We ran r2SCAN+rVV10 on Sc4RuPd2Zn in No. 166 and found that its volume is 17.4 Å³ per atom. When B2ClBr5 in No. 6 is calculated with LDA (remark: doubtful: it includes the strain energy of another functional's geometry), the energy of formation is -0.77 eV per atom.